Simulation summary

Within DFT-r2SCAN, NaBiWO4(SO4) (space group I-4) is found to have a mh (∥ ab) of 1.2 m_e and a mh* along c of 4.4 m_e.
CsBaVS₄ (space group No. 62) was studied in r2SCAN+rVV10, where its mh* (∥ b) equals 0.65 m_e, its a-axis hole effective mass equals 1.5 m_e and its mh* along c equals 16 m_e.
Within r2SCAN+rVV10, LaGd₃O₄Br₄ (space group No. 38) is found to have a mh* along c of 2.0 m_e, an a-axis hole effective mass of 2.3 m_e and a mh* (∥ b) of 3.1 m_e.
Hf₂ON₂ (space group No. 1) was studied in DFT-r2SCAN, where its hole mass along an axis tilted 10° from [101] equals 1.3 m_e, its hole effective mass at 19° from the normal to the ac plane equals 2.3 m_e and its hole mass along an axis tilted 16° from [10−1] equals 3.7 m_e.
Within DFT-r2SCAN, SrAg₂F₄ (space group No. 65) is found to have a mh* along c of 1.2 m_e and an a-axis hole effective mass of 2.6 m_e.
MgCd₂F₆ (space group No. 136) was studied in DFT-r2SCAN, where its mh (∥ ab) equals 2.8 m_e and its mh* along c equals 4.9 m_e.
NaCaLuH₆ (space group No. 174) was studied in DFT-r2SCAN, where its mh (∥ ab) equals 1.8 m_e and its mh* along c equals 1.7 m_e.
Si₂HI (space group No. 4) was studied in r2SCAN+rVV10, where its mh* (∥ b) equals 0.24 m_e, its effective hole mass mh parallel to [101] equals 1.4 m_e and its hole mass along an axis tilted 11° from [10−1] equals 2.8 m_e.
CsKSeO₃ (space group No. 164) was studied in DFT-r2SCAN, where its mh (∥ ab) equals 26 m_e and its mh* along c equals 1.5 m_e.
Within r2SCAN+rVV10, C₃₂H₂₈Br₂N₈O₂ (space group No. 2) is found to have a hole mass along an axis tilted 2° from [1−1−1] of 10 m_e and a hole mass along an axis tilted 2° from [01−1] of 45 m_e.
Within r2SCAN+rVV10, BaLaAlSe₄ (space group No. 11) is found to have a mh* (∥ b) of 0.23 m_e, a hole mass 8° off the bc-plane normal of 2.4 m_e and a m* of holes at 8° from the c-axis of 5.1 m_e.
Within r2SCAN+rVV10, Ba2Sn3S8 (space group C2/m) is found to have a mh* (∥ b) of 1.2 m_e, a hole mass along an axis tilted 26° from [10−1] of 3.6 m_e and a hole mass along an axis tilted 18° from [101] of 8.5 m_e.